With r²SCAN + T-matrix and Boltzmann transport, we obtain for La on Si's site in 4H-SiC in P63mc (4H polytype, quasi-cubic (k) Si site, charge -1, no free-carrier scattering, 1e20 defects/cm³, 300 K, relaxation-time approximation) (remark: this method missed its lab check on dopants that give free carriers; the defect's scattering is probably a little low) a phonon frequency (below which 50% of the heat is carried) of 5.5 THz and a phonon mean free path (below which 50% of the heat is carried) of 98 nm. With HSE06 (partly with r²SCAN force constants) + T-matrix and Boltzmann transport, we obtain for Co on the Ga site (Co_Ga) in GaP (RTA at 300 K, q = -1, S = 3/2, n_def = 1×10²⁰ cm⁻³, without phonon–carrier scattering) (remark: the same calculation in r2SCAN missed its lab check on dopants that give free carriers; the defect's scattering is probably a little low; leaves out scattering by the defect's spin or reorientation; the change in the bonds probably reaches beyond the atoms calculated) a phonon frequency (below which 50% of the heat is carried) of 2.0 THz and a phonon mean free path (below which 50% of the heat is carried) of 720 nm. With r²SCAN + T-matrix and Boltzmann transport, we obtain for interstitial H in alpha-Al2O3 in R-3c (charge -1, no free-carrier scattering, 1e20 defects/cm³, 300 K, relaxation-time approximation) (remark: this method missed its lab check on dopants that give free carriers; the defect's scattering is probably a little low) a phonon frequency (below which 50% of the heat is carried) of 4.5 THz and a phonon mean free path (below which 50% of the heat is carried) of 64 nm. With HSE06 (partly with r²SCAN force constants) + T-matrix and Boltzmann transport, we obtain for a Mg substitutional (Mg_Si) in Si (BTE-RTA, T = 300 K, q = -2, n_def = 1e20 cm⁻³, carrier-phonon scattering not included) (remark: the same calculation in r2SCAN missed its lab check on dopants that give free carriers) a phonon frequency (below which 50% of the heat is carried) of 1.7 THz and a phonon mean free path (below which 50% of the heat is carried) of 1600 nm.